At the r2SCAN+D3(BJ) level, the (10-11) surface of A-type Y2O3 [P-3m1] (22.1 Å film) shows an ionization potential of 1.89 eV. According to SCAN, V2Cr3 [No. 139] has a density of states within about 0.4 eV of the Fermi level of 0.740 states/eV per atom.